Within r2SCAN molecular dynamics, the recoil ejection of Cl from the surface of initially bare amorphous HfO2, then modified (O replaced by 2 Cl: 0.8 per nm²) (kick along the outward normal to the Cl atom, which has 2 Cl-Hf bonds to the surface and lies 0.44 Å below the highest atom, 1.19 nm² cell at 0 K, one trajectory after a recoil of 7.342 eV) (remark: the fragment may still share charge with the slab where its flight was stopped; a learned potential made the glass) is found to have a greatest force pulling the Cl back of 2.19 eV/Å, a rise of the Cl at the greatest force of 0.89 Å, an angle of its flight from the normal (as the Cl comes clear) of 20 degrees, a kinetic energy of its lateral motion (as the Cl comes clear) of 0.25 eV, a kinetic energy of the slab (as the Cl comes clear) of 0.19 eV and a largest displacement in the slab (as the Cl comes clear) of 0.36 Å.

Within r2SCAN molecular dynamics, the recoil ejection of Cl from the surface of H/Si(110) (initially one H atop each surface Si) with 2.4 × 10¹⁴ cm⁻² of added HCl (PKA: Cl with 1 Cl–Si bond to the surface, depth from topmost atom: 1.01 Å, E_PKA = 9.322 eV, direction: outward normal, cell: 1.25 nm², temperature: 0 K, one trajectory) is found to have a greatest force pulling the Cl back of 2.37 eV/Å, a rise of the Cl at the greatest force of 2.05 Å, an angle of its flight from the normal (as the Cl comes clear) of 38 degrees, a kinetic energy of its lateral motion (as the Cl comes clear) of 0.72 eV, a kinetic energy of the slab (as the Cl comes clear) of 1.34 eV and a largest displacement in the slab (as the Cl comes clear) of 1.99 Å.